Calculated properties

With DFT-LDA, we obtain for PtVS3Te [P3m1] (on the lattice of SnPtS3Te) a near-Fermi-level density of states (DOS, window half-width ≈ 0.2 eV) of 0.469 states/eV per atom, an electron spin polarization in an energy window around EF of 83.21 % and a largest atomic spin magnetic moment of 1.206 μB.

Calculations on Ca2LaO3 [P-3m1] with PBEsol+U yield a near-Fermi-level density of states (DOS, window half-width ≈ 0.2 eV) of 0.214 states/eV per atom.

Calculations on LaCaSi2 [Cmcm] with GGA-PBEsol yield a near-Fermi-level density of states (DOS, window half-width ≈ 0.2 eV) of 0.575 states/eV per atom, a shear modulus (VRH average) of 42.64 GPa, a modulus of elasticity (Hill average) of 102.9 GPa, a Poisson's ratio from the Hill-averaged bulk and shear moduli of 0.206, a longitudinal acoustic velocity (polycrystalline average) of 5.321 km/s and a vt (polycrystal) of 3.236 km/s.

Calculations on Rh2Co3Ni [C2/m] with r²SCAN yield a near-Fermi-level density of states (DOS, window half-width ≈ 0.2 eV) of 0.864 states/eV per atom, an electron spin polarization in an energy window around EF of -58.82 % and a largest atomic spin magnetic moment of 2.088 μB.

With DFT-LDA, we obtain for Sn4Cu2Ni [C2/m] (+2% uniaxial strain along [001], other dimensions held) a near-Fermi-level density of states (DOS, window half-width ≈ 0.2 eV) of 0.355 states/eV per atom, an elastic strain energy of 3.614 meV atom⁻¹ and a uniaxial stress σ (positive in tension) of 2.948 GPa.

With DFT-LDA, we obtain for Ni2In [Fd-3m] (on the lattice of Cu2In) a near-Fermi-level density of states (DOS, window half-width ≈ 0.2 eV) of 1.343 states/eV per atom and a largest atomic spin magnetic moment of 0.000 μB.

With HISS, we obtain for C15b Cu4SnMg a near-Fermi-level density of states (DOS, window half-width ≈ 0.2 eV) of 0.115 states/eV per atom.

Calculations on Ni2LaBaP2 [P-3m1] with LDA (VWN) yield a near-Fermi-level density of states (DOS, window half-width ≈ 0.2 eV) of 0.413 states/eV per atom.

With OFR2, we obtain for CuRhZr4 [Cmmm] (on the lattice of Ti4RhCu) a near-Fermi-level density of states (DOS, window half-width ≈ 0.2 eV) of 0.424 states/eV per atom.

Calculations on CsF2 [I4/mmm] with WC yield a near-Fermi-level density of states (DOS, window half-width ≈ 0.2 eV) of 0.457 states/eV per atom and an average band velocity magnitude at EF of 5.009 10⁵ m/s.

Calculations on Y2La3Mg [P4/mmm] (-1.5% uniaxial strain along [110]) with optB88-vdW yield a near-Fermi-level density of states (DOS, window half-width ≈ 0.2 eV) of 1.478 states/eV per atom, an elastic strain energy of 0.588 meV atom⁻¹ and a uniaxial stress σ (positive in tension) of -0.360 GPa.

Calculations on Ba2TiTaO6 [P4/mmm] (on the lattice of Ba2ZrTaO6) with rMS-RPBEl yield a near-Fermi-level density of states (DOS, window half-width ≈ 0.2 eV) of 0.273 states/eV per atom.

With MN12-L, we obtain for AlRh2Nb [P4/mmm] a near-Fermi-level density of states (DOS, window half-width ≈ 0.2 eV) of 0.505 states/eV per atom and an average band velocity magnitude at EF of 6.215 10⁵ m/s.

With GGA-PBEsol, we obtain for ordered Hf0.5Zr1.5Zn [P4mm] a near-Fermi-level density of states (DOS, window half-width ≈ 0.2 eV) of 1.023 states/eV per atom, a polarization-averaged intraband plasma energy of 4.107 eV, an in-plane Drude plasma frequency of 4.496 eV, a Drude plasma energy ħω_p along the c axis of 3.189 eV, an orientation-averaged ρλ product of 10.78 10⁻¹⁶ Ω m² and a basal-plane resistivity scaling figure of merit (ρ0λ) of 9.177 10⁻¹⁶ Ω m².

With LDA (VWN), we obtain for MoHfS3Te [P3m1] (at 3 GPa) a near-Fermi-level density of states (DOS, window half-width ≈ 0.2 eV) of 0.645 states/eV per atom.

Calculations on Zn3Sn2Te5 [C2/m] with rev-vdW-DF2 yield a near-Fermi-level density of states (DOS, window half-width ≈ 0.2 eV) of 0.265 states/eV per atom.